DFT results

PBE run on InYO₃ (P3m1) finished: average electron effective mass = 0.29 m0